Simulation summary

Compound & System & Theory & Ir Bader charge (ground state) [e] & Bader charge of Ir with the core hole (hole charge included) [e] \\
\hline
Ir(111), with a quarter layer of O in fcc hollows (2×2) & surface Ir atom (bonded to H and 9 Ir; 1.2 Å below the adsorbate-free surface's top heavy atom; one of 2 alike) beside intact adsorbed HfCp(NMe2)3, coverage 0.98 per nm² & r2SCAN on r2SCAN+rVV10 geometries & -0.04 & -0.21 \\